Task: estimate the RPBE on rescaled r²SCAN geometries result for the substitutional-interstitial Al-C pair (Al on the Cu site) in copper (Cu) (Fm$\bar{3}$m, cubic) (separated by 4.04 Å, 1 host atom adjacent to both, 6 Cu around C, 108-site supercell) (remark: not checked against measurements; may not be converged with the k-mesh).
Answer: binding energy (positive if they attract) 0.021 eV